We ran r2SCAN meta-GGA on LaCrCoSi2 (P4/nmm) and found that its net magnetic moment μ is 0.00 μB/atom.
We ran r2SCAN+rVV10 on Cu2Zn3S4 (P-4m2) and found that its net magnetic moment μ is 0.00 μB/atom.
When mLd-type Mg2Al2O5 is calculated with r2SCAN meta-GGA, the net magnetic moment μ is 0.00 μB/atom.
When Ge5Se4S (Cmcm) is calculated with r2SCAN+rVV10, the net magnetic moment μ is 0.00 μB/atom.